DFT results

## the reaction SiF3CH3* → SiF2CH3* + F* on Ni/Si-terminated NiSi(010) (axes b < a < c)
optB88-vdW//rev-vdW-DF2 results
remark: the same calculation in rev-vdW-DF2 missed its lab check
activation barrier from the adsorbed reactant: 0.82 eV
energy of the transition state relative to the gas-phase reactant: 0.46 eV